Relaxed structures from a DFT study of the reaction O3* → O2* + O* on Ru(10-15) precovered with 1.8 (Cp) per nm²

They can include metastable forms and reference structures, such as a clean host or a free molecule. Learned potentials proposed many of the starting structures, and made any amorphous part.

A slab (C15H15Ru100), relaxed in rev-vdW-DF2 with the first 50 atoms held:
130
Lattice="14.2115 0 0 -6.4626 11.9131 0 0 0 22.5" pbc="T T F"
Ru 7.378 0.919 6
Ru 6.086 3.301 6
Ru 4.793 5.684 6
Ru 3.501 8.067 6
Ru 2.208 10.449 6
Ru 0.273 0.148 6.134
Ru -1.02 2.53 6.134
Ru -2.312 4.913 6.134
Ru -3.605 7.296 6.134
Ru -4.897 9.678 6.134
Ru 4.793 1.058 6.804
Ru 3.501 3.441 6.804
Ru 2.208 5.824 6.804
Ru 0.916 8.206 6.804
Ru -0.377 10.589 6.804
Ru 11.899 0.287 6.937
Ru 10.607 2.67 6.937
Ru 9.314 5.053 6.937
Ru 8.022 7.435 6.937
Ru 6.729 9.818 6.937
Ru 2.208 1.198 7.607
Ru 0.916 3.581 7.607
Ru -0.377 5.963 7.607
Ru -1.669 8.346 7.607
Ru -2.962 10.729 7.607
Ru 9.314 0.427 7.741
Ru 8.022 2.81 7.741
Ru 6.729 5.192 7.741
Ru 5.437 7.575 7.741
Ru 4.144 9.957 7.741
Ru -0.377 1.338 8.411
Ru -1.669 3.72 8.411
Ru -2.962 6.103 8.411
Ru -4.254 8.485 8.411
Ru -5.547 10.868 8.411
Ru 6.729 0.567 8.544
Ru 5.437 2.949 8.544
Ru 4.144 5.332 8.544
Ru 2.852 7.714 8.544
Ru 1.559 10.097 8.544
Ru 11.25 1.477 9.214
Ru 9.957 3.86 9.214
Ru 8.665 6.242 9.214
Ru 7.372 8.625 9.214
Ru 6.08 11.008 9.214
Ru 4.144 0.706 9.348
Ru 2.852 3.089 9.348
Ru 1.559 5.471 9.348
Ru 0.267 7.854 9.348
Ru -1.026 10.237 9.348
Ru 8.672 1.621 10.027
Ru 7.384 4 10.01
Ru 6.081 6.385 10.012
Ru 4.789 8.767 10.019
Ru 3.503 11.156 10.011
Ru 1.569 0.845 10.126
Ru 0.281 3.23 10.112
Ru -1.018 5.621 10.121
Ru -2.312 7.993 10.119
Ru -3.609 10.378 10.12
Ru 6.079 1.761 10.778
Ru 4.783 4.148 10.774
Ru 3.477 6.515 10.815
Ru 2.208 8.906 10.781
Ru 0.908 11.289 10.78
Ru 13.17 0.986 10.929
Ru 11.884 3.358 10.932
Ru 10.591 5.753 10.945
Ru 9.307 8.135 10.93
Ru 8.001 10.507 10.941
Ru 3.463 1.886 11.643
Ru 2.185 4.271 11.636
Ru 0.895 6.648 11.625
Ru -0.412 9.03 11.633
Ru -1.724 11.404 11.612
Ru 10.596 1.117 11.736
Ru 9.307 3.511 11.722
Ru 7.998 5.875 11.716
Ru 6.687 8.261 11.714
Ru 5.411 10.651 11.74
Ru 0.867 2.013 12.336
Ru -0.421 4.398 12.319
Ru -1.695 6.767 12.333
Ru -2.97 9.183 12.318
Ru -4.308 11.554 12.339
Ru 6.664 3.662 12.451
Ru 5.42 6.001 12.459
Ru 4.12 8.413 12.463
Ru 2.826 10.745 12.457
Ru 8.006 1.264 12.551
Ru 12.591 2.205 13.086
Ru 11.319 4.562 13.082
Ru 8.725 9.323 13.134
Ru 7.39 11.76 13.082
Ru 5.426 1.425 13.235
Ru 4.205 3.789 13.199
Ru 10.015 6.971 13.155
Ru 1.559 8.62 13.226
Ru 0.272 10.93 13.241
Ru 2.9 6.183 13.436
C 8.506 0.759 14.74
C 7.819 2.008 14.738
H 9.588 0.659 14.84
H 8.317 2.975 14.829
H 0.327 5.689 14.929
H 7.527 6.53 15.024
C 6.409 1.778 15.102
C 1.371 5.943 15.105
C 8.379 7.207 15.069
C 8.28 8.653 15.145
C 1.09 11.607 15.102
C 1.913 7.285 15.152
C -3.679 8.001 15.191
C -4.582 9.161 15.179
C 6.251 0.336 15.252
C 9.737 6.807 15.288
H 1.303 8.201 15.336
H 2.317 3.941 15.414
C 2.428 5.022 15.352
C 3.328 7.157 15.439
H -2.617 8.063 15.424
H 7.378 9.18 15.46
H -4.281 10.148 15.53
C 3.637 5.771 15.557
H 10.069 5.828 15.631
H 4.018 7.985 15.585
H 5.844 2.502 15.694
H 1.398 10.751 15.707
H 4.613 5.359 15.805
H -1.049 11.791 15.778
